{"formula": "adsorbate-free amorphous InGaZnO4", "case": "one impact of a neutral 15 eV Ar atom, normal incidence, impact line 0.86 Å from an O atom 2.0 Å below the top and 1.02 Å from a Zn atom 2.0 Å below the top, slab at 0 K, at peak force on the projectile", "xc": "r2SCAN meta-GGA", "remark": "not checked against measurements; one trajectory, not a mean; a learned potential made the glass", "E_pot − E_pot(slab at rest, projectile at ∞) [eV]": 9.22}
{"formula": "GaN(0001), with three Cl for every four top Ga atoms", "case": "one impact of a neutral 35 eV Ar atom, incident along the normal, aimed at a point 0.1 Å from the middle of the widest gap between the top atoms, on a line that passes 0.89 Å from Ga 0.1 Å below the top and 0.96 Å from N 0.7 Å below the top, slab at 0 K, at the moment of the greatest force on the projectile", "xc": "PBEsol on r2SCAN geometries", "remark": "not checked against measurements; one trajectory, not a mean", "E_pot − E_pot(slab at rest, projectile at ∞) [eV]": 15.24}
{"formula": "clean W(110) surface", "case": "one impact of a neutral 25 eV O atom, 0 K slab, normal-incidence trajectory whose line lies 0.87 Å from one W at the top and 0.84 Å from another W 2.1 Å under the top, taken at the projectile's force maximum", "xc": "r2SCAN+rVV10 on r2SCAN geometries", "remark": "not checked against measurements; one trajectory, not a mean", "E_pot − E_pot(slab at rest, projectile at ∞) [eV]": 10.28}
{"formula": "silicon (100) (clean p(2×2) buckled-dimer starting surface, added fluorine coverage 8.5 nm⁻²)", "case": "one impact of a neutral 25 eV Ar atom, vertical incidence, aimed 0.1 Å from the highest Si, line passing 0.78 Å from an F at z = +1.4 Å and 0.10 Å from an Si at z = 0 (z up from the top), slab 0 K, at the projectile's peak force", "xc": "RPBE on r2SCAN geometries", "remark": "not checked against measurements; one trajectory, not a mean", "E_pot − E_pot(slab at rest, projectile at ∞) [eV]": 7.86}
{"formula": "Si0.5Ge0.5(100)-(2×1), with one Cl on each dimer atom", "case": "one impact of a neutral 25 eV Xe atom, incident along the normal, on a line that passes 0.53 Å from Cl 2.0 Å above the top and 1.22 Å from Ge at the top, slab at 0 K, at the moment of the greatest force on the projectile", "xc": "r2SCAN+rVV10 on r2SCAN geometries", "remark": "not checked against measurements; one trajectory, not a mean", "E_pot − E_pot(slab at rest, projectile at ∞) [eV]": 8.86}